Formula  Case  Functional  Remark  Result
Mg-doped polar orthorhombic Hf0.5Zr0.5O2 (Pca2₁) with Mg on 3.12% of cation sites and charge-compensating vacancies on 1.56% of O sites  polar-phase (111) in-plane lattice, ε∥ = -1%, this phase in its lowest-energy epitaxial orientation, single quasirandom Zr16Hf15MgO63 supercell  r2SCAN+rVV10  -  mean Bader charge on Mg atoms 1.77 e; mean Bader charge on Hf atoms 2.73 e; mean Bader charge on Zr atoms 2.69 e; mean Bader charge on O atoms -1.36 e
tetragonal (P42/nmc) ZrO2 with Mg on 3.12% of the cation sites and compensating vacancies on 1.56% of the O sites  clamped to the polar phase's (001) plane at 0% biaxial strain, in its own lowest orientation, one quasi-random Zr31MgO63 cell  r2SCAN+rVV10  -  mean Bader charge on Mg atoms 1.77 e; mean Bader charge on Zr atoms 2.69 e; mean Bader charge on O atoms -1.35 e
t-HfO2:Mg (P42/nmc) with 3.12% Mg on the cation sublattice and 1.56% charge-compensating V_O on the O sublattice  polar-phase (001) in-plane lattice, ε∥ = -3%, this phase in its lowest-energy epitaxial orientation, single quasirandom Hf31MgO63 supercell  r2SCAN+rVV10  the tetragonal cell is distorted, and is tetragonal only on average  mean Bader charge on Mg atoms 1.77 e; mean Bader charge on Hf atoms 2.73 e; mean Bader charge on O atoms -1.37 e
tetragonal (P42/nmc) ZrO2 with Mg on 6.25% of the cation sites and compensating vacancies on 3.12% of the O sites  clamped to the polar phase's (001) plane at +2% biaxial strain, in its own lowest orientation, one quasi-random Zr30Mg2O62 cell  r2SCAN+rVV10  the tetragonal cell is distorted, and is tetragonal only on average  mean Bader charge on Mg atoms 1.77 e; mean Bader charge on Zr atoms 2.69 e; mean Bader charge on O atoms -1.36 e
t-Hf0.5Zr0.5O2:Mg (P42/nmc) with 6.25% Mg on the cation sublattice and 3.12% charge-compensating V_O on the O sublattice  polar-phase (111) in-plane lattice, ε∥ = 0%, this phase in its lowest-energy epitaxial orientation, single quasirandom Hf15Zr15Mg2O62 supercell  r2SCAN+rVV10  the tetragonal cell is distorted, and is tetragonal only on average  mean Bader charge on Mg atoms 1.77 e; mean Bader charge on Hf atoms 2.73 e; mean Bader charge on Zr atoms 2.70 e; mean Bader charge on O atoms -1.37 e
layered hexagonal (held flat) ZnO with Mg on 66.7% of the cation sites  clamped to the wurtzite phase's (0001) plane at -1% biaxial strain, one quasi-random Mg32Zn16O48 cell  r2SCAN+rVV10  -  mean Bader charge on Mg atoms 1.73 e; mean Bader charge on Zn atoms 1.28 e; mean Bader charge on O atoms -1.58 e